DFT results

NpPuS<sub>3</sub> (space group Pnma, No. 62)
functional: hybrid DFT (HSE06)
calculated min. direct gap: 0.20 eV